| Crystal | Symmetry | System | Method | Remark | Result |
|---|---|---|---|---|---|
| orthorhombic Ca2TiO4 | Pnma | vacant Ca site (Va_Ca), site 4a at 0 0 0 | r2SCAN with HSE06 band edges | further charges may be stable | full width at half maximum of the emission band at room temperature for electron capture at charge -1 0.63 eV |
| Tm3B5O12 | Pmna | O vacancy, site 4h at 0 0.24 0.93 | r2SCAN with HSE06 band edges | further charges may be stable | free-to-bound emission linewidth at room temperature (hole capture in charge state 0) 0.93 eV |
| alpha-FeP4 | P21/c | Ge on P's site, site 4e at 0.07 0.72 0.86 | r2SCAN with HSE06 band edges | - | full width at half maximum of the emission band at room temperature for electron capture at charge 0 0.33 eV |
| orthorhombic Mg5Se4S | Immm | substitutional N on the Se site (N_Se), site 4j at 0.5 0 0.3 | r2SCAN with HSE06 band edges | further charges may be stable | full width at half maximum of the emission band at room temperature for electron capture at charge 0 0.58 eV |
| CaGa2S4 | Fddd | interstitial Ga | r2SCAN with HSE06 band edges | - | free-to-bound emission linewidth at room temperature (hole capture in charge state -1) 0.41 eV |
| rhombohedral Sr2CuO2Br | R-3m | substitutional N on the O site (N_O) | r2SCAN with HSE06 band edges | - | free-to-bound emission linewidth at room temperature (hole capture in charge state -1) 0.43 eV |
| rutile GeO2 | P42/mnm | N on O's site | DFT-HSE06 | - | free-to-bound emission linewidth at room temperature (hole capture in charge state -1) 0.71 eV |
| monoclinic CdZn2S3 | Cc | vacant Zn site (Va_Zn), site 4a at 0.0 0.25 0.5 | r2SCAN with HSE06 band edges | - | full width at half maximum of the emission band at room temperature for electron capture at charge -1 0.34 eV |
| Bi2Se2S | Pnma | Sn on Bi's site, site 4c at 0.01 0.25 0.17 | r2SCAN+rVV10 with HSE06 band edges | further charges may be stable | full width at half maximum of the emission band at room temperature for electron capture at charge 0 0.29 eV |
| mazorite (Ba3(PO4)2) | - | substitutional K on the Ba site (K_Ba), site 6c at 0 0 0.21 | r2SCAN with HSE06 band edges | further charges may be stable | full width at half maximum of the emission band at room temperature for electron capture at charge 0 0.80 eV |
| double perovskite Ba2InSbO6 | - | substitutional Mg on the In site (Mg_In) | r2SCAN with HSE06 band edges | further charges may be stable | full width at half maximum of the emission band at room temperature for electron capture at charge 0 0.59 eV |
| M'-YTaO4 | P2/c | substitutional N on the O site (N_O), site 4g at 0.27 0.44 0.99 | r2SCAN with HSE06 band edges | further charges may be stable | full width at half maximum of the emission band at room temperature for electron capture at charge 0 0.69 eV |
| orthorhombic Mg2SiO4 | Cmc2_1 | substitutional Al on the Si site (Al_Si) | r2SCAN with HSE06 band edges | further charges may be stable | full width at half maximum of the emission band at room temperature for electron capture at charge 0 0.81 eV |
| hexagonal BaZn(BO3)F | P-6 | O antisite on the F site (O_F) | r2SCAN with HSE06 band edges | - | full width at half maximum of the emission band at room temperature for electron capture at charge 0 0.67 eV |
| trigonal Sc2CF2 | P-3m1 | C antisite on the F site (C_F) | r2SCAN+rVV10 with HSE06 band edges | further charges may be stable | full width at half maximum of the emission band at room temperature for electron capture at charge +2 0.40 eV |
| monoclinic In2Se2S | C2/m | S antisite on the In site (S_In), site 4i at 0.12 0 0.44 | r2SCAN+rVV10 with HSE06 band edges | The perfect crystal gains by a distortion that a defect or a carrier set off in another calculation, so it is probably unstable at 0 K, and these numbers are for the undistorted form | free-to-bound emission linewidth at room temperature (hole capture in charge state -1) 0.38 eV |
| alpha-Ga4GeO8 | - | substitutional Al on the Ge site (Al_Ge) | DFT-HSE06 | further charges may be stable | full width at half maximum of the emission band at room temperature for electron capture at charge 0 0.73 eV |
| monoclinic AlNbO4 | C2/m | N on O's site, site 4i at 0.27 0 0.17 | r2SCAN with HSE06 band edges | - | full width at half maximum of the emission band at room temperature for electron capture at charge 0 0.75 eV |
| CuInSiS4 | I-4 | Sn on In's site | r2SCAN with HSE06 band edges | - | free-to-bound emission linewidth at room temperature (hole capture in charge state 0) 0.37 eV |
| monoclinic HfTiO4 | P2/c | substitutional Nb on the Hf site (Nb_Hf) | r2SCAN with HSE06 band edges | further charges may be stable | free-to-bound emission linewidth at room temperature (hole capture in charge state 0) 0.60 eV |
| cinnabar (HgS) | - | substitutional Ni on the Hg site (Ni_Hg) | r2SCAN+rVV10 with HSE06 band edges | - | free-to-bound emission linewidth at room temperature (hole capture in charge state -1) 0.32 eV |
| hexagonal BN | - | interstitial Ta atom (Ta_i) | r2SCAN+rVV10 with HSE06 band edges | - | free-to-bound emission linewidth at room temperature (hole capture in charge state 0) 0.54 eV |
| Ba3Y2O6 | I4/mmm | K on Ba's site, site 4e at 0 0 0.18 | r2SCAN with HSE06 band edges | - | full width at half maximum of the emission band at room temperature for electron capture at charge 0 0.57 eV |
| tetragonal Ga2TeSe2 | I4_1md | substitutional F on the Se site (F_Se) | r2SCAN+rVV10 with HSE06 band edges | - | free-to-bound emission linewidth at room temperature (hole capture in charge state 0) 0.36 eV |